Calculated properties

pair of neutral P and Ag atoms in vacuum, lowest-energy state found, with respect to the isolated atoms by scalar-relativistic LDA (remark: not checked against measurements) → interatomic potential energy U(r) at r = 1.2 Å 38.58 eV, interatomic potential energy U(r) at r = 1.3 Å 23.74 eV, interatomic potential energy U(r) at r = 1.4 Å 14.23 eV, interatomic potential energy U(r) at r = 1.5 Å 8.022 eV, interatomic potential energy U(r) at r = 1.6 Å 3.943 eV, interatomic potential energy U(r) at r = 1.8 Å -0.421 eV
W(CO)6 adsorbed on bare amorphous InGaZnO4, coverage 0.86 per nm², intact by ωB97M-V//r2SCAN+rVV10 (remark: not checked against measurements; one small patch, and a learned potential made the glass; a bond of the surface opens) → adsorption energy (negative if bound) -1.43 eV
c-BP, Mo-on-B substitution, +1 charge state with 2 unpaired e⁻ by DFT-PBEsol (remark: from a small supercell, whose images affect the defect strongly) → molybdenum–phosphorus distance for the 4 closest phosphorus neighbors 2.25 angstrom, harmonic molybdenum–phosphorus stretch constant for the 4 closest phosphorus atoms 16.7 eV/Å²
Er-substituted wurtzite AlN (8.33% cation-site substitution), σ = 0, single SQS configuration, Al44Er4N48 by r2SCAN+rVV10 → mean in-plane Born effective charge of Al (plane normal to c) 2.56 e, average Born effective charge of Al, ∥ c 2.71 e, mean in-plane Born effective charge of Er (plane normal to c) 2.99 e, average Born effective charge of Er, ∥ c 3.22 e, mean in-plane Born effective charge of N (plane normal to c) -2.59 e, average Born effective charge of N, ∥ c -2.75 e